Simulation summary

compound  space group  case  functional  calculated E_g [eV]
molybdenum phosphide MoP  -  (10-10)-cut slab, about 8 Å thick, with C for the outermost P  DFT-LDA  0.00
Na2Au intermetallic  I4/mcm  (100) slab, 11.1 Å film  DFT-LDA  0.00